Computed values

reaction Ru(cod)(CO)3* → Ru(cod)(CO)2* + CO* on Ru(0001) precovered with 10.1 H per nm², 1.59 nm² cell, cod: 1,5-cyclooctadiene by harmonic transition-state theory on r2SCAN+rVV10//rev-vdW-DF2 (remark: the same calculation in rev-vdW-DF2 missed its lab check on clean surfaces' barriers; the search may have missed a lower arrangement of the layer; may be too fast, as any rise to the separated fragments isn't counted) -> log10(s_r) at 300 °C, with s_r the reactive sticking coefficient without blocking by the layer 0.0
bixbyite In2O3 in Ia-3, vanadium (V, which isn't a vacancy) on In's site, charge 0, spin 1, on the In site with 6 O at a mean 2.19 Å, about C2 symmetry, nucleus: In with 6 O at 2.14 to 2.23 Å, 3.33 Å from the atom with the most spin, mean of 2 alike by HSE (remark: the sign means little, as η is near 1) -> ¹¹⁵In nuclear quadrupole coupling constant 96.0 MHz, EFG asymmetry parameter η 0.93
(2×1)-reconstructed Si(100) surface with each dimer atom capped by a single Cl, etch step (*Si)2(*SiCl)Si• + PF5(g) → (*Si)2(*SiCl)SiF + PF4(g) (the dangling bond taking F from PF5), A_cell = 1.18 nm² by r2SCAN+rVV10 -> zero-point energy correction to the barrier relative to the adsorbed reactant -0.07 eV, ZPE correction to the transition-state energy relative to the separated reactants -0.06 eV, zero-point energy term in the adsorption energy of the pre-reaction complex 0 eV, zero-point energy correction to the reaction energy from separated reactants to separated products -0.06 eV
F/AlN(0001) at θ = 0.75 F per surface Al, surface Al atom (bonded to 3 N, and to Cl of the adsorbate; 1.7 Å below the adsorbate-free surface's top heavy atom) beside reacted SiH2Cl2 (split into ClH2Si (on Al and F) and Cl (on Al)), at a coverage of 1.00/nm² by r2SCAN on r2SCAN+rVV10 geometries (remark: the slab has an unscreened polarization field; other products may be lower) -> ground-state QTAIM charge of Al 2.39 e, net Bader charge of the core-ionized aluminum atom, core-hole charge included 2.64 e